According to DFT-HSE06, Os on Ga's site in wurtzite GaN [P63mc] (charge 0, spin 1/2, about Cs symmetry, nucleus: Ga with 4 N at 1.92 to 1.95 Å, 3.36 Å from the atom with the most spin, mean of 2 alike) (remark: the isotropic part lacks core polarization) has a gallium-69 hyperfine parameter along the principal axis of weakest coupling of 107 MHz, a gallium-69 hyperfine parameter along the principal axis of second-strongest coupling of 108 MHz and a principal value of A(⁶⁹Ga) with the greatest magnitude of 122 MHz.